GaP (gallium(III) phosphide) (F-43m, No. 216), Sb substituting for P at the (110) antiphase boundary, after sliding sideways from the ideal structure, charge 0
functional: r2SCAN (VASP)
remark: not checked against measurements; the reference site may not be converged
segregation energy at the site closest to the fault plane (negative = bound): -0.201 eV

cyclopentadiene on the Mo(321) surface
functional: rev-vdW-DF2
minimum bond length from adsorbed-species carbon to surface molybdenum: 2.22 Å
largest C-C bond length inside the adsorbate: 1.53 Å

cleavage of the Ge–H bond in GeH3-H by aqueous HF, 3 further explicit waters, etchant at 1 mol/L, direct path with no adduct
functional: r2SCAN-D4/SMD//B3LYP-D4
remark: this method missed its lab check; ωB97M-V's barriers for Ge and SiGe are far above those from measured etch rates
ΔG‡ at 25 °C (maximum rise in G from the reactants or any prior minimum): 125.4 kJ mol⁻¹
log₁₀(k_TST/s⁻¹) per bond (25 °C, [etchant] = 1 M): -9.2

aqueous Si-Si cleavage reaction between HF and the SiH2(OH)-SiH3 cluster model of silicon, 3 further explicit waters, etchant at 1 mol/L, an alternative to the lowest path found, associative path
functional: LC-ωPBE-D3(BJ)/SMD//B3LYP-D4
remark: this method missed its lab check
ΔG‡ at 25 °C (maximum rise in G from the reactants or any prior minimum): 102.6 kJ mol⁻¹

strontium replacing hafnium paired with a vacancy of oxygen at the 180-degree domain wall on (100) in polar orthorhombic (Pca21) HfO2, with the tetragonal pattern reversed and the polar layers in register, charge 0, defect at (0, 0, 0) and (0.25, -0.25, 0.25) of the non-polar parent's cell, 3-fold O site, one defect per 51 Å² of wall, wall moving with oxygen crossing the cation plane
functional: LDA on r2SCAN+rVV10 geometries
remark: not checked against measurements; the wall slides freely from some places; the top may be too high, as the path runs back on itself
Ea for domain-wall motion past the defect (overall, easy direction): 1.326 eV
maximum cumulative energy rise as the domain wall passes the defect, harder direction: 1.351 eV

clean (111) surface of CuO, reaction Cu(hfac)2* + 2 H* (on O) → Cu vacancy holding 2 H + Cu(hfac)2(g) at a top Cu atom (originally bonded to 3 O), 1.39 nm² cell
functional: r2SCAN+rVV10
remark: not checked against measurements; a state may be metastable; another spin state is close in energy; crowded by its periodic images; r2SCAN+rVV10 distorts this crystal's cell
etch product desorption energy: 2.86 eV

Al0.75Sc0.25N, layered hexagonal, buckling suppressed by constraint, In dopant on 4.17% of cation sites, stress-free, one quasi-random Al34Sc12In2N48 cell
functional: r2SCAN+rVV10
mean qB(Al): 2.51 e
mean qB(Sc): 1.88 e
mean qB(In): 1.65 e
mean qB(N): -2.32 e

CuAu-I ordered GaInAs2 (P-4m2, No. 115), V_In center, an ordered alloy, in its lowest form at each charge
functional: HSE06 hybrid DFT
remark: not checked against measurements
relaxation volume in charge state -1 with the Fermi level at the valence band maximum: -26.6 Å^3
relaxation volume ΔV_rel of the -1 charge state, Fermi energy at the conduction band edge: -43.2 Å^3
slope of defect formation energy vs. (001) biaxial tensile strain, charge state -1, Fermi level at VBM: 255 meV/%
uniaxial-stress strain coefficient of the formation energy along [100], indexed in the tetragonal cell, tensile strain positive, q = -1, Fermi energy at the valence-band edge: 125 meV/%

isolated slab with 6 metal-atom layers built from bulk ferroelectric Pca21 ZrO2 in the (001) orientation, polar axis c, with 3 H2O taken up on each face per 27 Å² cell, faces named by its polarization as cut
functional: PBEsol on r2SCAN+rVV10 geometries
remark: not checked against measurements; the film left that phase as it relaxed, and what it became depends on the search; some molecules are loosely bound and turn easily; sensitive to the arrangement of H
E_vac(P+ face) − E_vac(P− face): 0.83 eV

an intermediate of the gas-phase silylation Rh(C2H4)2(acac) + Si2H6 → Rh(C2H4)2(SiH3) + SiH3OC(CH3)(CHC(CH3)(O)), singlet, whose only reacting bonds are the old Rh-O and the new Rh-Si; acac: acetylacetonate
functional: ωB97X-D3(BJ)
Si–O separation for the bond created by the reaction: 2.78 Å
Mayer bond order (MBO) of the Si–O bond created during the reaction: 0.00

amorphous Si3N4 with surface densities of 4.3 NH2 and 4.3 NH per nm², reaction SiH2I2 → SiH2I* + I*, 1.16 nm² cell
functional: HSE06-D3(BJ)//r2SCAN+rVV10
remark: r2SCAN+rVV10 missed its lab check on barriers; its edge-sharing tetrahedra may be unusually reactive; one patch of a glass that a learned potential made; the adsorbed molecule has a nearly broken bond; the slab has a lower form
Ea from the adsorbed state: 1.00 eV

Ni (nickel) (Fm-3m, No. 225), O adatom on the (111) surface, unreconstructed, with the A step (close-packed, with a square microfacet), on the vicinal (557) surface with terraces 12.0 Å wide, one O per 7.3 Å of step, with O at the step, in an hcp hollow, bonded to 2 Ni of the terrace and 1 Ni of the step's foot
functional: DFT (PBEsol)
remark: not checked against measurements; on a coarse k-mesh; may be a saddle
energy relative to the most stable step site: 0.51 eV

Ge at the fcc Cu Σ9 (221)[1-10] symmetric tilt GB, one solute atom per 0.77 nm²
functional: r2SCAN meta-GGA
remark: not checked against measurements
surface segregation energy from a substitutional site in bulk Cu, solute at its most stable site on either fracture surface (negative if bound): -0.90 eV

ZnInGaO4 (indium gallium zinc oxide) (R3m, No. 160), Hf_In center, ordered model, charge +1, no free-carrier scattering, averaged over directions
functional: HSE06 (partly with r2SCAN force constants) + T-matrix and Boltzmann transport
remark: the same calculation in r2SCAN missed its lab check on dopants that give free carriers; the defect's scattering is probably a little low; the real, disordered material conducts heat much less well
threshold defect concentration (10% decrease in lattice thermal conductivity κ_lat, 300 K): 9.9e+19 cm^-3

H2O adsorbed on the amorphous SiO2 surface carrying 4.1 OH per square nanometre, coverage 0.69 per nm², intact
functional: CCSD(T)-corrected RPA+rSE//r2SCAN+rVV10
remark: this method missed its lab check; one small patch, and a learned potential made the glass; the surface is metastable, as it has a lower form
adsorbate binding energy Eb (more negative = stronger binding): -0.70 eV

gaseous HfF3, name: hafnium trifluoride
functional: PBE0-D3(BJ)//ωB97X-D3(BJ)
remark: not checked against measurements
vertical ionization energy: 8.46 eV
IE_ad: 8.05 eV
EA (vertical): 1.15 eV
adiabatic electron affinity (AEA): 1.12 eV
negative-ion vertical detachment energy: 1.24 eV

amorphous gallium zinc oxide with an atomic Ga:Zn ratio of 1:1, H atom (neighbours Ga at 1.61 Å (which has 3 O), Zn at 1.68 Å (3 O); nearest O at 2.57 and 2.73 Å) at an O vacancy holding one H (charge 0; as H on metal; the missing O was bonded to 2 Ga and 1 Zn; nearest metals Ga at 1.6 Å, Ga at 2.0 Å, Zn at 2.2 Å, Ga at 3.3 Å and Ga at 3.5 Å)
functional: HSE06 on r2SCAN geometries
remark: not checked against measurements; a learned potential made the glass; it may ionize in a larger cell; this form is never the stable one in HSE06
Fermi contact term of the ¹H hyperfine interaction: 74.5 MHz
A_min(¹H) (hyperfine principal value of smallest magnitude): 67.1 MHz
middle eigenvalue of the ¹H hyperfine matrix (ordered by magnitude): 67.5 MHz
strongest principal hyperfine coupling to the hydrogen-1 nucleus: 88.9 MHz

clean monoclinic HfO2(-111) slab, surface Hf atom (bonded to 6 O, and to O of the adsorbate; 0.9 Å below the adsorbate-free surface's top heavy atom; one of 3 alike) beside intact adsorbed Mo(CO)6, coverage 0.76 per nm²
functional: HSE06 ΔSCF on r2SCAN+rVV10 geometries
remark: its lab check passed, but had no case like this; less sure for a transition metal in a compound
ΔEB(Hf 4f7/2) relative to the substrate line: 0.09 eV

Cr–Sr pair (neutral atoms, isolated), lowest electronic state found, spin-unrestricted
functional: scalar-relativistic LDA
remark: unlike r2SCAN's
Nα − Nβ at R = 1.2 Å: 2
Nα − Nβ at R = 1.3 Å: 2
Nα − Nβ at R = 1.4 Å: 2
Nα − Nβ at R = 1.5 Å: 2
Nα − Nβ at R = 1.6 Å: 2

gas-phase reaction HF + Si(NH2)3 → H + SiF(NH2)3, second reactant: a molecular model of a K centre, which is a threefold Si with an unpaired electron; surface modeled: silicon nitride
functional: ωB97M-V//ωB97X-D3(BJ)
Eckart tunneling coefficient of the highest-lying transition state at 100 °C: 1.1
Eckart tunneling coefficient of the highest-lying transition state at 200 °C: 1.1
Eckart tunneling coefficient of the highest-lying transition state at 300 °C: 1.1
Eckart tunneling coefficient of the highest-lying transition state at 400 °C: 1

bare GaN(10-10), ordered monolayer of the thiol C18H38S (R-SH → RS* + H*, R = octadecyl, H* on a surface anion), 4.06 molecules per nm², 2 per cell
functional: rev-vdW-DF2
remark: this kind of calculation missed its lab check
coating thickness t (highest atom of the surface before coating to highest atom of the monolayer, H ignored): 18.1 Å

aqueous ligand exchange [HfF2(H2O)6]²⁺ + F⁻ → [HfF3(H2O)5]⁺ + H2O
functional: ωB97M-V/SMD//B3LYP-D4 with no outer waters
remark: this method missed its lab check; the method's mean absolute error on like measurements is 8.1 log units; a structure keeps a stray imaginary mode
log10 K_assoc at T = 25 °C: 23.5
ΔrG° at 25 °C: -134.0 kJ mol⁻¹

HfSiO4 (amorphous), reaction Si-O + H2O → Si-OH + H-O of one molecule with one Si-O bond, at one 1.62 Å bond picked as typical, with the attacked Si bonded to 4 O, and the leaving O to 2 Si at an angle of 133° to the bond, at the transition state
functional: r2SCAN+rVV10
remark: a learned potential made the glass
attacked-Si Bader charge: 3.25 e
AIM charge on the departing oxygen atom: -1.52 e
QTAIM charge of the molecule's O atom: -1.36 e
Bader effective charge of the H atom that undergoes transfer: 0.64 e

gas-phase dissociative electron attachment e⁻ + Mo(NtBu)Cl2 → MoCl2⁻ + NtBu
functional: r2SCAN-D4//ωB97X-D3(BJ)
remark: not checked against measurements
thermochemical threshold at 0 K: 2.52 eV

Ni-for-Si substitution at the (110) twin interface in MnP-type NiSi, most stable site, one antisite atom per 0.68 nm²
functional: r2SCAN meta-GGA
Ni antisite to nearest Si separation: 2.27 Å
distance from the Ni antisite atom to the nearest other Ni atom: 2.44 Å
AIM charge of the Ni antisite: -0.21 e
Voronoi polyhedron volume, Ni antisite: 11.8 Å^3

bare C54-TiSi2(001), reaction H2 → H* + H*, 1.57 nm² cell
functional: RPBE//r2SCAN+rVV10
remark: not checked against measurements; the slab has a lower form
reaction energy before product desorption, relative to the separated reactants: -0.18 eV

amorphous In-Zn oxide (In:Zn = 1:3), O atom (bonded to 1 In and 3 Zn; 2.74 Å from the defect) at an O vacancy holding one H (charge +1; as H on metal; the missing O was bonded to 1 In and 3 Zn; nearest metals In at 1.9 Å, Zn at 2.0 Å, Zn at 2.0 Å, Zn at 2.3 Å and Zn at 3.4 Å)
functional: HSE06 on r2SCAN geometries
remark: such values missed their lab check; a learned potential made the glass; includes a lasting rearrangement of the glass
electric quadrupole coupling constant C_Q of the O-17 nucleus: -2.60 MHz

gaseous HfCl3(OAc)⁻, doublet, anion of: (acetato)trichlorohafnium
functional: ωB97X-D3(BJ)
narrowest Cl–Hf–O angle: 87 °
θ_max(Cl–Hf–O): 153 °
bond angle ∠(O–Hf–O): 58 °

e + OsOCl → Cl + OsO+ + 2e (dissociative ionization, gas phase)
functional: CCSD(T)//ωB97X-D3(BJ)
remark: not checked against measurements; some of this molecule's thresholds have a large triples correction; a ground state's spin is unsure
thermochemical threshold at 0 K: 13.45 eV

clean (2 × 1) Si(001) surface, band of the twist of SiH2 bonded to two Ge (one mode per cell) at the reacting site after the step SiH2(g) → SiH2* (at neighbouring atoms of two dimers in one row (bare Ge and bare Ge)), 2.4 nm² cell
functional: rev-vdW-DF2
remark: the product may have lower forms
harmonic frequency ω: 539 1/cm

gaseous AsOCl⁺, doublet, cation of: chlorooxoarsenic
functional: ωB97X-D3(BJ)
As–O distance: 1.698 Å
As–Cl distance: 2.062 Å
Cl–As–O angle: 96 °

gaseous GaCl2I, name: dichloroiodogallium
functional: CCSD(T)//ωB97X-D3(BJ)
remark: not checked against measurements
IE_ad: 9.86 eV
adiabatic electron affinity (AEA): 1.95 eV